DFT results

Compound & Space group & Case & measured & Method & Remark & Calculated smallest direct gap [eV] \\
\hline
monoclinic CuBi3O6 (copper bismuth oxide) & No. 10 & (110) facet, 6.3 Å thin film & - & vdW-DF2 & - & 0.767 \\
triclinic MgTiO3 (magnesium titanium oxide) & No. 2 & (100) facet, 10.0 Å thin film & bulk MgTiO3 (geikielite, R-3): band gap = 3.7 eV & sX-LDA & - & 5.150 \\
orthorhombic ordered Sn0.4Ge0.6Se0.2Te0.8(100) surface & No. 44 & 6.3 Å thin film & - & HSE06 & - & 0.311 \\
tetragonal SnS (tin sulfide) & No. 87 & (100) facet, 11.1 Å thin film & bulk SnS (orthorhombic, Pnma): smallest direct gap = 1.3 eV (bulk) & HSE06 & - & 2.217 \\
Rb2TeSe2 & Cmc21 & (110) surface, 6.3 Å film & - & N12-SX & - & 2.423 \\
monoclinic ordered PtS0.75Se0.75Te0.5 & No. 8 & two-dimensional (2D) nanosheet, 2 layers thick & - & HISS+SOC & - & 0.699 \\
Ba2Cu2O3 (barium copper oxide) & - & (100) surface slab, ~13 Å thick, indexed on the ordered crystal's axes, outermost Ba replaced by Sr & - & SG4 & - & 1.738 \\
GeO2 & - & (001) film, about 10 Å thick, with S for the outermost O & - & HISS & - & 1.455 \\
Zn2SeTe & I-42d & (110) surface, 18.6 Å film & bulk ZnSe0.5Te0.5 (alloy, F-43m): band gap = 2.3 eV & WC & - & 1.404 \\
monoclinic K5AuCl4 (potassium gold chloride) & No. 12 & (010) facet, 8.9 Å thin film & - & HSE12s+SOC & - & 3.599 \\
monoclinic Ba5Bi2O2 (barium bismuth oxide) & No. 12 & (010) facet, 5.5 Å thin film & - & N12 & doubtful: the gap is so narrow that the bands may be crossed or inverted & 0.025 \\
CsSnS3 & - & (110) film, about 7 Å thick & - & TM & - & 2.304 \\